When YPt2Tl [Pmma] is calculated with r²SCAN, the heat of formation is -0.8 eV per atom.
When MgHfO3 [R3c] is calculated with HSE06, the calculated direct gap E_g^dir is 6.94 eV.
We ran r2SCAN+U+rVV10 on K2Co2HCl5 [Pmm2] and found that its atomic volume is 21 Å^3/atom.
We ran r²SCAN on NiPdH2 [P4/mmm] and found that its magnetization M is 0.0 μB per atom.
We ran r²SCAN on CsLaSn [Pnma] and found that its heat of formation is -0.5 eV per atom.
We ran r²SCAN on MoCrBH [P4/mbm] (no spin) and found that its G is 151 GPa and its Young's modulus E is 387 GPa.
We ran r²SCAN on CeRhGe3 [I4mm] and found that its calculated E_gap is 0.0 eV. In the lab, it shows a band gap of 0 eV (BaNiSn3 type, a metal, no gap).
We ran r2SCAN+rVV10 on Ac6NiI10 [P-1] and found that its heat of formation is -1.5 eV per atom.